Simulation summary

At the r²SCAN with independent particles and HSE06's gap level, CsGaS2-mC16 (gap: HSE06, wavelength: 589, thickness: 500) shows a spread of the onset of absorption between polarisations of 0.15 eV, an absorption coefficient at 589 nm of 0.00 per μm, a limiting solar efficiency of a film 500 nm thick of 0.0 %, an electronic permittivity by independent particles of 3.83 and a Abbe number of 23.2.
According to r²SCAN with independent particles and HSE06's gap, the holmium tantalum oxide HoTa3O9 (P2_1/m) (gap: HSE06, wavelength: 589, thickness: 500) has a spread of the onset of absorption between polarisations of 0.19 eV, an absorption coefficient at 589 nm of 0.00 per μm, a limiting solar efficiency of a film 500 nm thick of 0.0 %, an electronic permittivity by independent particles of 4.53 and a Abbe number of 30.5.
According to r²SCAN with independent particles and HSE06's gap, LiTlTi4(PO4)6 (R-3) (gap: HSE06, wavelength: 589, thickness: 500) has a spread of the onset of absorption between polarisations of 0.04 eV, an absorption coefficient at 589 nm of 0.00 per μm, a limiting solar efficiency of a film 500 nm thick of 0.1 %, an electronic permittivity by independent particles of 3.55 and a Abbe number of 19.2.
At the r²SCAN with independent particles and HSE06's gap level, Cs2SiS3 (C2/m) (gap: HSE06, wavelength: 589, thickness: 500) shows a spread of the onset of absorption between polarisations of 0.25 eV, an absorption coefficient at 589 nm of 0.00 per μm, a limiting solar efficiency of a film 500 nm thick of 0.0 %, an electronic permittivity by independent particles of 3.52 and a Abbe number of 25.0.
At the r²SCAN with independent particles and HSE06's gap level, Ag2GeO3 (P212121) (gap: HSE06, wavelength: 589, thickness: 500) shows a spread of the onset of absorption between polarisations of 0.48 eV, an absorption coefficient at 589 nm of 3.41 per μm, a limiting solar efficiency of a film 500 nm thick of 30.6 % and an electronic permittivity by independent particles of 4.80.
According to r²SCAN with independent particles and HSE06's gap, the barium niobium oxide Ba5Nb4O15 (P-3m1) (gap: HSE06, wavelength: 589, thickness: 500) has a spread of the onset of absorption between polarisations of 0.07 eV, an absorption coefficient at 589 nm of 0.00 per μm, a limiting solar efficiency of a film 500 nm thick of 0.0 %, an electronic permittivity by independent particles of 4.54 and a Abbe number of 27.6.
At the r²SCAN with independent particles and HSE06's gap level, PbSi23Se48 (C2) (gap: HSE06, wavelength: 589, thickness: 500) shows a spread of the onset of absorption between polarisations of 0.12 eV, an absorption coefficient at 589 nm of 2.01 per μm, a limiting solar efficiency of a film 500 nm thick of 22.7 % and an electronic permittivity by independent particles of 5.68.
At the r²SCAN with independent particles and HSE06's gap level, B4C (Cm) (gap: HSE06, wavelength: 589, thickness: 500) shows a spread of the onset of absorption between polarisations of 0.14 eV, an absorption coefficient at 589 nm of 0.00 per μm, a limiting solar efficiency of a film 500 nm thick of 0.0 %, an electronic permittivity by independent particles of 6.64 and a Abbe number of 27.4.
At the r²SCAN with independent particles and HSE06's gap level, ordered Mg0.25Zn0.75O (Cm) (gap: HSE06, wavelength: 589, thickness: 500) shows a spread of the onset of absorption between polarisations of 0.10 eV, an absorption coefficient at 589 nm of 0.00 per μm, a limiting solar efficiency of a film 500 nm thick of 3.2 %, an electronic permittivity by independent particles of 3.41 and a Abbe number of 17.5.
According to r²SCAN with independent particles and HSE06's gap, the lithium calcium oxide Li2CaO2 (P-3m1) (gap: HSE06, wavelength: 589, thickness: 500) has a spread of the onset of absorption between polarisations of 0.09 eV, an absorption coefficient at 589 nm of 0.00 per μm, a limiting solar efficiency of a film 500 nm thick of 0.0 %, an electronic permittivity by independent particles of 3.00 and a Abbe number of 45.9.
According to r²SCAN with independent particles and HSE06's gap, Sr3Al2O6 (I4/mmm) (gap: HSE06, wavelength: 589, thickness: 500) has a spread of the onset of absorption between polarisations of 0.69 eV, an absorption coefficient at 589 nm of 0.00 per μm, a limiting solar efficiency of a film 500 nm thick of 0.0 %, an electronic permittivity by independent particles of 3.24 and a Abbe number of 47.2.
At the r²SCAN with independent particles and HSE06's gap level, the strontium gallium nitride Sr3Ga2N4 (Pnna) (gap: HSE06, wavelength: 589, thickness: 500) shows a spread of the onset of absorption between polarisations of 0.31 eV, an absorption coefficient at 589 nm of 0.00 per μm, a limiting solar efficiency of a film 500 nm thick of 5.6 %, an electronic permittivity by independent particles of 5.27 and a Abbe number of 13.4.
According to r²SCAN with independent particles and HSE06's gap, Ca4NCl5 (C2/m) (gap: HSE06, wavelength: 589, thickness: 500) has a spread of the onset of absorption between polarisations of 0.15 eV, an absorption coefficient at 589 nm of 0.00 per μm, a limiting solar efficiency of a film 500 nm thick of 0.1 %, an electronic permittivity by independent particles of 3.31 and a Abbe number of 25.2.
At the r²SCAN+rVV10 with independent particles and HSE06's gap level, Ti4SnO10 (P-1) (gap: HSE06, wavelength: 589, thickness: 500) shows a spread of the onset of absorption between polarisations of 0.23 eV, an absorption coefficient at 589 nm of 0.00 per μm, a limiting solar efficiency of a film 500 nm thick of 0.2 %, an electronic permittivity by independent particles of 5.41 and a Abbe number of 18.6.
According to r²SCAN with independent particles and HSE06's gap, spinel ZnIn2O4 (Fd-3m) (gap: HSE06, wavelength: 589, thickness: 500) has a spread of the onset of absorption between polarisations of 0.00 eV, an absorption coefficient at 589 nm of 0.00 per μm, a limiting solar efficiency of a film 500 nm thick of 1.9 %, an electronic permittivity by independent particles of 3.86 and a Abbe number of 21.4.
At the r²SCAN+rVV10 with independent particles and HSE06's gap level, the silver mercury gallium telluride AgHg2GaTe4 (I-42m) (gap: HSE06, wavelength: 589, thickness: 500) shows a spread of the onset of absorption between polarisations of 0.04 eV, an absorption coefficient at 589 nm of 16.67 per μm, a limiting solar efficiency of a film 500 nm thick of 18.7 % and an electronic permittivity by independent particles of 11.07.